DFT results

r²SCAN run on Ga5C4 (P-1, No. 2) finished: volume = 23.6 Å3/atom
r²SCAN run on Ni5Zn (10-10) (P-62m, No. 189) finished: E_surf = 2.16 J m-2